First-principles data

layered hexagonal (held flat) GaN with B on 4.17% of the cation sites, clamped to the wurtzite phase's (0001) plane at -3% biaxial strain, one quasi-random Ga46B2N48 cell
functional: r2SCAN
remark: not checked against measurements
a: 3.063 Å
c-axis lattice constant: 6.021 Å